DFT results

- Ba<sub>6</sub>Ga<sub>2</sub>O in P2<sub>1</sub>/c, (010) facet: DFT (r2SCAN) surface energy 0.35 J/m2
- Sn2TaNb(PO4)6 in R3, (01-12) surface: DFT (r2SCAN) (remark: may be polar) surface energy 1.04 J/m2
- AgCuF3 in P21/c, (001) surface: r2SCAN+U+rVV10 surface energy 0.59 J/m2
- Ni<sub>4</sub>Sb<sub>3</sub>Te<sub>5</sub> in R3, (10-14) facet, no spin: r2SCAN+rVV10 surface energy 0.70 J/m2
- ZrNbAl<sub>6</sub> in P4/mmm, (001) facet: DFT (r2SCAN) surface energy 2.03 J/m2
- La<sub>6</sub>As<sub>5</sub>Te in C2/m, (131) facet: r2SCAN+rVV10 surface energy 0.75 J/m2
- AgCuAl<sub>2</sub>Te<sub>2</sub>Se<sub>2</sub> in C2, (001) facet: r2SCAN+rVV10 surface energy 0.72 J/m2
- CaPbSnO<sub>3</sub> in Pnma, (102) facet: DFT (r2SCAN) surface energy 0.50 J/m2